Computed values

DFT (PBEsol) run on LaCoPO (P4/nmm), (100) surface plane, 7.8 Å film finished: E_surf = 1.11 J/m2
PET-OMat-S (machine-learned potential) run on MgCdTe₂ (R3m), (11-20) surface plane, 9.2 Å film finished: E_surf = 0.24 J/m2